hexagonal SrGe₂O [P6₃mc] by DFT (r2SCAN) -> heat of formation -1.4 eV/atom
CuGaSnSe4 [I-4] by DFT (r2SCAN) -> magnetization M 0.0 Bohr magnetons per atom
trigonal BaAlSiH [P3m1] by DFT (r2SCAN) -> calculated Kane energy at the minimum direct band gap 1.07 eV, calculated energy of the absorption threshold above the fundamental gap 0.43 eV
monoclinic Tl₂ZrCl₆ [P2₁/c] by DFT (r2SCAN) -> high-frequency dielectric constant ε∞ 3.80